Task: estimate the LAK on r2SCAN geometries result for an H on metal at an O vacancy holding one H (charge +1) in reduced-density amorphous InGaZnO4 (ρ = 5.24 g cm⁻³) (remark: such values missed their lab check, which had only other elements; a learned potential made the glass; some sites aren't minima in HSE06; some sites include a lasting rearrangement of the glass).
Answer: ²H nuclear quadrupole coupling constant C_Q (mean absolute value, 24 sites) 0.071 MHz, smallest ²H NMR quadrupolar coupling magnitude C_Q in a set of 24 sites 0.046 MHz, largest ²H NMR quadrupolar coupling magnitude C_Q in a set of 24 sites 0.097 MHz, variability (1 SD) in the magnitude of the ²H QCC (C_Q) across 24 sites 0.015 MHz, size of the quadrupole coupling C_Q of ²H (mean over the 4 sites where it's bonded to 1 Ga) 0.077 MHz and size of the quadrupole coupling C_Q of ²H (mean over the 3 sites where it's bonded to 2 Ga) 0.076 MHz

Q: What does HSE06 on r2SCAN geometries give for an H on metal at an O vacancy holding one H (charge -1; with two electrons trapped on metals) in amorphous In-Ga-Zn oxide (In:Ga:Zn = 2:1:1) (remark: such values missed their lab check, which had only other elements; a learned potential made the glass; most sites may ionize in a larger cell; some sites aren't minima in HSE06; some sites include a lasting rearrangement of the glass; most sites are probably less stable than at charge +1)?
A: The ²H nuclear quadrupole coupling constant C_Q (mean absolute value, 17 sites) is 0.061 MHz, the smallest ²H NMR quadrupolar coupling magnitude C_Q in a set of 17 sites is 0.032 MHz, the largest ²H NMR quadrupolar coupling magnitude C_Q in a set of 17 sites is 0.096 MHz, the variability (1 SD) in the magnitude of the ²H QCC (C_Q) across 17 sites is 0.019 MHz, the size of the quadrupole coupling C_Q of ²H (mean over the 4 sites where it's bonded to 1 In and 1 Ga) is 0.065 MHz and the size of the quadrupole coupling C_Q of ²H (mean over the 5 sites where it's bonded to 1 In and 1 Zn) is 0.062 MHz.

Q: What does DFT-r2SCAN give for a hydroxyl's H at an O vacancy holding two H (charge +2) in amorphous In-Ga-Zn oxide (In:Ga:Zn = 1:2:1) (remark: such values missed their lab check, which had only other elements; a learned potential made the glass; some sites include a lasting rearrangement of the glass)?
A: The ²H nuclear quadrupole coupling constant C_Q (mean absolute value, 4 sites) is 0.229 MHz, the smallest ²H NMR quadrupolar coupling magnitude C_Q in a set of 4 sites is 0.137 MHz, the largest ²H NMR quadrupolar coupling magnitude C_Q in a set of 4 sites is 0.306 MHz and the variability (1 SD) in the magnitude of the ²H QCC (C_Q) across 4 sites is 0.079 MHz.

Q: What does LAK on r2SCAN geometries give for a hydroxyl's H at an O vacancy holding two H (charge +2) in amorphous mixed oxide of indium, gallium and zinc in the atomic proportions 4:1:1 (remark: such values missed their lab check, which had only other elements; a learned potential made the glass; some sites include a lasting rearrangement of the glass)?
A: The ²H nuclear quadrupole coupling constant C_Q (mean absolute value, 4 sites) is 0.214 MHz, the smallest ²H NMR quadrupolar coupling magnitude C_Q in a set of 4 sites is 0.161 MHz, the largest ²H NMR quadrupolar coupling magnitude C_Q in a set of 4 sites is 0.284 MHz and the variability (1 SD) in the magnitude of the ²H QCC (C_Q) across 4 sites is 0.057 MHz.

Task: estimate the DFT-r2SCAN result for an H on metal at an O vacancy holding one H (charge -1; with two electrons trapped on metals) in amorphous In-Zn mixed oxide with a molar In-to-Zn ratio of 1:2 (remark: such values missed their lab check, which had only other elements; a learned potential made the glass; most sites may ionize in a larger cell; most sites are probably less stable than at charge +1).
Answer: ²H nuclear quadrupole coupling constant C_Q (mean absolute value, 4 sites) 0.048 MHz, smallest ²H NMR quadrupolar coupling magnitude C_Q in a set of 4 sites 0.037 MHz, largest ²H NMR quadrupolar coupling magnitude C_Q in a set of 4 sites 0.060 MHz and variability (1 SD) in the magnitude of the ²H QCC (C_Q) across 4 sites 0.012 MHz

Q: What does HSE06 on r2SCAN geometries give for an H on metal at an O vacancy holding one H (charge -1; with two electrons trapped on metals) in amorphous mixed oxide of indium, gallium and zinc in the atomic proportions 3:1:2 (remark: such values missed their lab check, which had only other elements; a learned potential made the glass; most sites may ionize in a larger cell; some sites include a lasting rearrangement of the glass; most sites are probably less stable than at charge +1)?
A: The ²H nuclear quadrupole coupling constant C_Q (mean absolute value, 10 sites) is 0.062 MHz, the smallest ²H NMR quadrupolar coupling magnitude C_Q in a set of 10 sites is 0.038 MHz, the largest ²H NMR quadrupolar coupling magnitude C_Q in a set of 10 sites is 0.088 MHz, the variability (1 SD) in the magnitude of the ²H QCC (C_Q) across 10 sites is 0.017 MHz, the size of the quadrupole coupling C_Q of ²H (mean over the 3 sites where it's bonded to 2 In) is 0.053 MHz and the size of the quadrupole coupling C_Q of ²H (mean over the 3 sites where it's bonded to 1 In and 1 Zn) is 0.074 MHz.

Q: What does LAK on r2SCAN geometries give for an H on metal at an O vacancy holding two H (charge 0) in amorphous Ga-Zn mixed oxide with a molar Ga-to-Zn ratio of 1:1 (remark: such values missed their lab check, which had only other elements; a learned potential made the glass)?
A: The ²H nuclear quadrupole coupling constant C_Q (mean absolute value, 4 sites) is 0.062 MHz, the smallest ²H NMR quadrupolar coupling magnitude C_Q in a set of 4 sites is 0.044 MHz, the largest ²H NMR quadrupolar coupling magnitude C_Q in a set of 4 sites is 0.083 MHz and the variability (1 SD) in the magnitude of the ²H QCC (C_Q) across 4 sites is 0.019 MHz.

Task: estimate the LAK on r2SCAN geometries result for a hydroxyl's H at interstitial H (charge -1; with two electrons trapped on metals) in amorphous Ga-Zn mixed oxide with a molar Ga-to-Zn ratio of 5:1 (remark: such values missed their lab check, which had only other elements; a learned potential made the glass; some sites may ionize in a larger cell; some sites include a lasting rearrangement of the glass; most sites are probably less stable than at charge +1).
Answer: ²H nuclear quadrupole coupling constant C_Q (mean absolute value, 8 sites) 0.279 MHz, smallest ²H NMR quadrupolar coupling magnitude C_Q in a set of 8 sites 0.262 MHz, largest ²H NMR quadrupolar coupling magnitude C_Q in a set of 8 sites 0.301 MHz, variability (1 SD) in the magnitude of the ²H QCC (C_Q) across 8 sites 0.013 MHz, size of the quadrupole coupling C_Q of ²H (mean over the 4 sites where its O is bonded to 2 Ga) 0.275 MHz and magnitude of the ²H NQCC C_Q, 3-site average for O–H groups bound through O to 1 Ga and 1 Zn 0.289 MHz

Task: estimate the HSE06 on r2SCAN geometries result for a hydroxyl's H at interstitial H (charge -1; with two electrons trapped on metals) in amorphous mixed oxide of indium, gallium and zinc in the atomic proportions 2:1:3 (remark: such values missed their lab check, which had only other elements; a learned potential made the glass; most sites may ionize in a larger cell; most sites include a lasting rearrangement of the glass; most sites are probably less stable than at charge +1).
Answer: ²H nuclear quadrupole coupling constant C_Q (mean absolute value, 8 sites) 0.202 MHz, smallest ²H NMR quadrupolar coupling magnitude C_Q in a set of 8 sites 0.089 MHz, largest ²H NMR quadrupolar coupling magnitude C_Q in a set of 8 sites 0.285 MHz and variability (1 SD) in the magnitude of the ²H QCC (C_Q) across 8 sites 0.082 MHz

Q: What does DFT-r2SCAN give for an H on metal at interstitial H (charge -1) in amorphous In-Ga mixed oxide with a molar In-to-Ga ratio of 3:1 (remark: such values missed their lab check, which had only other elements; a learned potential made the glass; some sites aren't minima in HSE06; some sites include a lasting rearrangement of the glass; most sites probably have a lower form)?
A: The ²H nuclear quadrupole coupling constant C_Q (mean absolute value, 16 sites) is 0.064 MHz, the smallest ²H NMR quadrupolar coupling magnitude C_Q in a set of 16 sites is 0.032 MHz, the largest ²H NMR quadrupolar coupling magnitude C_Q in a set of 16 sites is 0.110 MHz and the variability (1 SD) in the magnitude of the ²H QCC (C_Q) across 16 sites is 0.020 MHz.

Q: What does LAK on r2SCAN geometries give for an H on metal at an O vacancy holding two H (charge 0) in amorphous mixed oxide of indium, gallium and zinc in the atomic proportions 5:1:6 (remark: such values missed their lab check, which had only other elements; a learned potential made the glass; some sites include a lasting rearrangement of the glass)?
A: The ²H nuclear quadrupole coupling constant C_Q (mean absolute value, 8 sites) is 0.058 MHz, the smallest ²H NMR quadrupolar coupling magnitude C_Q in a set of 8 sites is 0.038 MHz, the largest ²H NMR quadrupolar coupling magnitude C_Q in a set of 8 sites is 0.087 MHz and the variability (1 SD) in the magnitude of the ²H QCC (C_Q) across 8 sites is 0.018 MHz.

Task: estimate the HSE06 on r2SCAN geometries result for an H on metal at an O vacancy holding two H (charge +2) in amorphous In-Zn mixed oxide with a molar In-to-Zn ratio of 1:1 (remark: such values missed their lab check, which had only other elements; a learned potential made the glass; some sites aren't minima in HSE06).
Answer: ²H nuclear quadrupole coupling constant C_Q (mean absolute value, 4 sites) 0.043 MHz, smallest ²H NMR quadrupolar coupling magnitude C_Q in a set of 4 sites 0.038 MHz, largest ²H NMR quadrupolar coupling magnitude C_Q in a set of 4 sites 0.050 MHz and variability (1 SD) in the magnitude of the ²H QCC (C_Q) across 4 sites 0.006 MHz

Q: What does DFT-r2SCAN give for a hydroxyl's H at interstitial H (charge -1; with two electrons trapped on metals) in amorphous In-Ga mixed oxide with a molar In-to-Ga ratio of 1:5 (remark: such values missed their lab check, which had only other elements; a learned potential made the glass; some sites include a lasting rearrangement of the glass; most sites are probably less stable than at charge +1)?
A: The ²H nuclear quadrupole coupling constant C_Q (mean absolute value, 8 sites) is 0.232 MHz, the smallest ²H NMR quadrupolar coupling magnitude C_Q in a set of 8 sites is 0.153 MHz, the largest ²H NMR quadrupolar coupling magnitude C_Q in a set of 8 sites is 0.304 MHz and the variability (1 SD) in the magnitude of the ²H QCC (C_Q) across 8 sites is 0.050 MHz.

Task: estimate the LAK on r2SCAN geometries result for an H on metal at interstitial H (charge -1) in amorphous Ga-Zn mixed oxide with a molar Ga-to-Zn ratio of 2:1 (remark: such values missed their lab check, which had only other elements; a learned potential made the glass; most sites include a lasting rearrangement of the glass; most sites probably have a lower form).
Answer: ²H nuclear quadrupole coupling constant C_Q (mean absolute value, 6 sites) 0.070 MHz, smallest ²H NMR quadrupolar coupling magnitude C_Q in a set of 6 sites 0.048 MHz, largest ²H NMR quadrupolar coupling magnitude C_Q in a set of 6 sites 0.091 MHz and variability (1 SD) in the magnitude of the ²H QCC (C_Q) across 6 sites 0.017 MHz

Task: estimate the HSE06 on r2SCAN geometries result for a hydroxyl's H at interstitial H (charge +1) in amorphous mixed oxide of indium, gallium and zinc in the atomic proportions 2:2:1 (remark: such values missed their lab check, which had only other elements; a learned potential made the glass; some sites include a lasting rearrangement of the glass).
Answer: magnitude of the ²H NQCC C_Q, 3-site average for O–H groups bound through O to 2 In and 1 Ga 0.258 MHz, magnitude of the ²H NQCC C_Q, 4-site average for O–H groups bound through O to 2 In and 1 Zn 0.242 MHz, size of the quadrupole coupling C_Q of ²H (mean over the 3 sites where its O is bonded to 3 In) 0.219 MHz, magnitude of the ²H NQCC C_Q, 5-site average for O–H groups bound through O to 1 In and 1 Ga 0.179 MHz, size of the quadrupole coupling C_Q of ²H (mean over the 4 sites where its O is bonded to 1 In, 1 Ga and 1 Zn) 0.266 MHz and magnitude of the ²H NQCC C_Q, 3-site average for O–H groups bound through O to 1 In and 1 Zn 0.250 MHz

Q: What does DFT-r2SCAN give for a hydroxyl's H at interstitial H (charge +1) in amorphous Ga-Zn mixed oxide with a molar Ga-to-Zn ratio of 1:2 (remark: such values missed their lab check, which had only other elements; a learned potential made the glass; most sites include a lasting rearrangement of the glass)?
A: The ²H nuclear quadrupole coupling constant C_Q (mean absolute value, 8 sites) is 0.255 MHz, the smallest ²H NMR quadrupolar coupling magnitude C_Q in a set of 8 sites is 0.187 MHz, the largest ²H NMR quadrupolar coupling magnitude C_Q in a set of 8 sites is 0.288 MHz and the variability (1 SD) in the magnitude of the ²H QCC (C_Q) across 8 sites is 0.036 MHz.

Q: What does LAK on r2SCAN geometries give for an H on metal at an O vacancy holding two H (charge +2) in amorphous In-Ga-Zn oxide (In:Ga:Zn = 10:1:1) (remark: such values missed their lab check, which had only other elements; a learned potential made the glass)?
A: The ²H nuclear quadrupole coupling constant C_Q (mean absolute value, 4 sites) is 0.044 MHz, the smallest ²H NMR quadrupolar coupling magnitude C_Q in a set of 4 sites is 0.022 MHz, the largest ²H NMR quadrupolar coupling magnitude C_Q in a set of 4 sites is 0.069 MHz and the variability (1 SD) in the magnitude of the ²H QCC (C_Q) across 4 sites is 0.021 MHz.

Q: What does LAK on r2SCAN geometries give for an H on metal at an O vacancy holding two H (charge +2) in amorphous In-Ga-Zn oxide (In:Ga:Zn = 1:1:2) (remark: such values missed their lab check, which had only other elements; a learned potential made the glass; some sites include a lasting rearrangement of the glass)?
A: The ²H nuclear quadrupole coupling constant C_Q (mean absolute value, 5 sites) is 0.050 MHz, the smallest ²H NMR quadrupolar coupling magnitude C_Q in a set of 5 sites is 0.034 MHz, the largest ²H NMR quadrupolar coupling magnitude C_Q in a set of 5 sites is 0.069 MHz and the variability (1 SD) in the magnitude of the ²H QCC (C_Q) across 5 sites is 0.013 MHz.

Q: What does DFT-r2SCAN give for an H on metal at an O vacancy holding one H (charge -1; with two electrons trapped on metals) in amorphous mixed oxide of indium, gallium and zinc in the atomic proportions 1:3:6 (remark: such values missed their lab check, which had only other elements; a learned potential made the glass; some sites may ionize in a larger cell; some sites aren't minima in HSE06; some sites include a lasting rearrangement of the glass; most sites are probably less stable than at charge +1)?
A: The ²H nuclear quadrupole coupling constant C_Q (mean absolute value, 12 sites) is 0.066 MHz, the smallest ²H NMR quadrupolar coupling magnitude C_Q in a set of 12 sites is 0.028 MHz, the largest ²H NMR quadrupolar coupling magnitude C_Q in a set of 12 sites is 0.096 MHz, the variability (1 SD) in the magnitude of the ²H QCC (C_Q) across 12 sites is 0.018 MHz, the size of the quadrupole coupling C_Q of ²H (mean over the 4 sites where it's bonded to 1 Ga and 1 Zn) is 0.076 MHz and the size of the quadrupole coupling C_Q of ²H (mean over the 3 sites where it's bonded to 1 In and 1 Zn) is 0.066 MHz.

Task: estimate the HSE06 on r2SCAN geometries result for a hydroxyl's H at interstitial H (charge +1) in amorphous mixed oxide of indium, gallium and zinc in the atomic proportions 3:2:1 (remark: such values missed their lab check, which had only other elements; a learned potential made the glass; some sites include a lasting rearrangement of the glass).
Answer: ²H nuclear quadrupole coupling constant C_Q (mean absolute value, 8 sites) 0.242 MHz, smallest ²H NMR quadrupolar coupling magnitude C_Q in a set of 8 sites 0.152 MHz, largest ²H NMR quadrupolar coupling magnitude C_Q in a set of 8 sites 0.284 MHz and variability (1 SD) in the magnitude of the ²H QCC (C_Q) across 8 sites 0.040 MHz

Q: What does DFT-r2SCAN give for an H on metal at an O vacancy holding one H (charge +1) in amorphous In-Zn mixed oxide with a molar In-to-Zn ratio of 5:1 (remark: such values missed their lab check, which had only other elements; a learned potential made the glass)?
A: The ²H nuclear quadrupole coupling constant C_Q (mean absolute value, 6 sites) is 0.050 MHz, the smallest ²H NMR quadrupolar coupling magnitude C_Q in a set of 6 sites is 0.040 MHz, the largest ²H NMR quadrupolar coupling magnitude C_Q in a set of 6 sites is 0.078 MHz and the variability (1 SD) in the magnitude of the ²H QCC (C_Q) across 6 sites is 0.014 MHz.